crystal  symmetry  theory  result
orthorhombic Cu2 Fe1 Pt1  Pmm2  r2SCAN  Fermi-level DOS including spin-orbit effects 0.48 per eV per atom; spin-orbit-corrected cohesive energy E_coh 4.48 eV/atom
ScPtAl  Pnma  r2SCAN  Fermi-level DOS including spin-orbit effects 0.43 per eV per atom; spin-orbit-corrected cohesive energy E_coh 5.48 eV/atom
monoclinic Ge2 Ir1 Pd1  P2_1/m  r2SCAN  Fermi-level DOS including spin-orbit effects 0.21 per eV per atom
trigonal Fe8 Mo3 W1  P3m1  r2SCAN  Fermi-level DOS including spin-orbit effects 0.69 per eV per atom
trigonal C1 N1 Sc4 Sn2  P-3m1  r2SCAN  Fermi-level DOS including spin-orbit effects 0.40 per eV per atom
V5W4Fe  P4/mmm  r2SCAN  Fermi-level DOS including spin-orbit effects 0.56 per eV per atom; spin-orbit-corrected cohesive energy E_coh 5.88 eV/atom
rhombohedral Ir1 Pt3 S8  R-3m  r2SCAN+rVV10  Fermi-level DOS including spin-orbit effects 0.45 per eV per atom; spin-orbit-corrected cohesive energy E_coh 4.41 eV/atom
Mg2Pd3Pt  Cmmm  r2SCAN  Fermi-level DOS including spin-orbit effects 0.44 per eV per atom
PdCu2Au6  C2/m  r2SCAN  Fermi-level DOS including spin-orbit effects 0.32 per eV per atom
orthorhombic Hf1 Ti2  Cmcm  r2SCAN  Fermi-level DOS including spin-orbit effects 0.88 per eV per atom; spin-orbit-corrected cohesive energy E_coh 5.07 eV/atom
trigonal Au2 Sc1 Si2 Y1  P3m1  r2SCAN  Fermi-level DOS including spin-orbit effects 0.22 per eV per atom
Th2IrAs2  P63/mmc  r2SCAN  Fermi-level DOS including spin-orbit effects 0.63 per eV per atom
orthorhombic Ca1 Ir1 Mg1  Pnma  r2SCAN  Fermi-level DOS including spin-orbit effects 0.48 per eV per atom; spin-orbit-corrected cohesive energy E_coh 3.71 eV/atom
trigonal As2 O6 Yb1  P-31m  r2SCAN  Fermi-level DOS including spin-orbit effects 0.47 per eV per atom
tetragonal Ga1 Ir1 Ni1 Sc1  I-4m2  r2SCAN  Fermi-level DOS including spin-orbit effects 0.31 per eV per atom
monoclinic Ba3 In1 Ir1  P2_1/c  r2SCAN  Fermi-level DOS including spin-orbit effects 0.78 per eV per atom
monoclinic Nb10 Ta1  C2/m  r2SCAN  Fermi-level DOS including spin-orbit effects 1.39 per eV per atom; spin-orbit-corrected cohesive energy E_coh 6.46 eV/atom
tetragonal Al1 Au3 Ba2 Ge4  P-4m2  r2SCAN  Fermi-level DOS including spin-orbit effects 0.33 per eV per atom
Ca2PdPt  Fm-3m  r2SCAN  Fermi-level DOS including spin-orbit effects 0.21 per eV per atom
tetragonal Au2 Sr5 Zn1  I4/mcm  r2SCAN  Fermi-level DOS including spin-orbit effects 0.55 per eV per atom
tetragonal Nb3 Ta4 V1  P4/mmm  r2SCAN  Fermi-level DOS including spin-orbit effects 1.23 per eV per atom; spin-orbit-corrected cohesive energy E_coh 6.72 eV/atom
Ti4SnC2As  P-6m2  r2SCAN  Fermi-level DOS including spin-orbit effects 0.29 per eV per atom
hexagonal Pd2 Pt1 Zn3 Zr3  P-62m  r2SCAN  Fermi-level DOS including spin-orbit effects 0.57 per eV per atom
tetragonal Ni1 Sn3 Y1  I4mm  r2SCAN  Fermi-level DOS including spin-orbit effects 0.40 per eV per atom
tetragonal Ga2 Sn1  I4/mmm  r2SCAN  Fermi-level DOS including spin-orbit effects 0.40 per eV per atom
Y2Ir3ZnGe4  P-4m2  r2SCAN  Fermi-level DOS including spin-orbit effects 0.47 per eV per atom
tetragonal Hf4 Rh1 Zr1  P4/mmm  r2SCAN  Fermi-level DOS including spin-orbit effects 0.92 per eV per atom; spin-orbit-corrected cohesive energy E_coh 6.11 eV/atom
orthorhombic Au1 Cu2 Pd5  Immm  r2SCAN  Fermi-level DOS including spin-orbit effects 0.88 per eV per atom
Sr2PtGa10  I4/mmm  r2SCAN  Fermi-level DOS including spin-orbit effects 0.27 per eV per atom
Ba4GaSn  P-1  r2SCAN  Fermi-level DOS including spin-orbit effects 0.35 per eV per atom
orthorhombic Al1 Ca1 Pt2  Pmmn  r2SCAN  Fermi-level DOS including spin-orbit effects 0.31 per eV per atom; spin-orbit-corrected cohesive energy E_coh 4.95 eV/atom
rhombohedral Ag3 Ca1 Sn3  R-3  r2SCAN  Fermi-level DOS including spin-orbit effects 0.21 per eV per atom